DFT results

With HSE06, we obtain for ZrWSn2Se3S5 (P1, No. 1) (remark: doubtful: the cell and its end members may not have kept one structure) an energy of mixing from ZrWSn2S8 and ZrWSn2Se8 in the C2/m structure of -9.641 meV/atom.